Formula, Space group, Functional, Elastic shear modulus [GPa], Young's modulus [GPa]
La₄Ge₂Bi, No. 122, DFT (r2SCAN), 26, 66